Crystal  Space group  Theory  Theoretical absorption onset energy minus bandgap [eV]  Lowest photon energy with direct absorption coefficient α_dir ≥ 10 μm⁻¹ [eV]  Coefficient of direct absorption for 589 nm light [per μm]  Ideal solar cell efficiency η (thickness L = 0.5 μm, direct absorption) [%]
monoclinic Li3Bi2ScS6  C2/m  r2SCAN shifted to the HSE06 gap  0.61  3.14  0.00  3.9
tetragonal Mg2AuAlSe4  I-42m  r2SCAN+rVV10 shifted to the HSE06 gap  0.19  3.41  0.00  13.4
tetragonal Li2CaPuS4  I-4m2  r2SCAN shifted to the HSE06 gap  0.20  2.19  7.7  24.3
monoclinic Rb3KMg2Sn2  Pm  r2SCAN shifted to the HSE06 gap  0.40  1.49  64  9.1
V4O3F5  Cm  r2SCAN+U shifted to the HSE06 gap  0.16  1.11  26  26.3
YAlSe3  Pm  r2SCAN+rVV10 shifted to the HSE06 gap  0.07  2.74  0.00  13.0
triclinic Mn2O3  P-1  r2SCAN+U shifted to the HSE06 gap  0.16  2.77  0.00  8.8
orthorhombic Na2Pb2InBr7  Imm2  r2SCAN+rVV10 shifted to the HSE06 gap  0.00  3.24  0.00  8.8